WC run on LaAu9Zn3 (P-1), neutral Va_Zn defect (6-fold site), 26-atom cell finished: D(E) averaged from about 0.4 eV below to about 0.4 eV above EF = 0.331 states/eV per atom
DFT-PBEsol run on Sc4Ir7Ge6 (Im-3m), Ag_Ir defect (6-fold site), 14.3% Ag finished: D(E) averaged from about 0.4 eV below to about 0.4 eV above EF = 0.407 states/eV per atom
DFT-PBEsol run on TiCo4Cu (F-43m), neutral Ti_Cu defect, 24-atom cell finished: D(E) averaged from about 0.4 eV below to about 0.4 eV above EF = 1.251 states/eV per atom, spin polarization P close to the Fermi level = -41.40 %, net spin magnetization integrated over the cell = 12.48 μ_B, largest single-site spin moment (m_max) = 0.951 μ_B
DFT (r2SCAN) run on UPtGa (P-62m) finished: D(E) averaged from about 0.4 eV below to about 0.4 eV above EF = 0.976 states/eV per atom, spin polarization P close to the Fermi level = 54.05 %, largest single-site spin moment (m_max) = 2.313 μ_B
DFT (r2SCAN) run on Ni6In2SnSb (P2), Al_In defect (site 2 of 2), 1 in 6 finished: D(E) averaged from about 0.4 eV below to about 0.4 eV above EF = 0.584 states/eV per atom
DFT (r2SCAN) run on Ti4CoPd (P4/mmm), neutral Va_Co defect, 24-atom cell finished: D(E) averaged from about 0.4 eV below to about 0.4 eV above EF = 0.812 states/eV per atom, spin polarization P close to the Fermi level = 2.65 %, net spin magnetization integrated over the cell = 0.952 μ_B, largest single-site spin moment (m_max) = 1.321 μ_B
DFT-PBEsol run on Sc5SbBi4 (Immm), neutral Va_Bi defect (site 2 of 2), 30-atom cell finished: D(E) averaged from about 0.4 eV below to about 0.4 eV above EF = 0.341 states/eV per atom
SG4 run on MgY2Al (P4/mmm), Sn substituting for Al, 1 in 8 finished: D(E) averaged from about 0.4 eV below to about 0.4 eV above EF = 0.702 states/eV per atom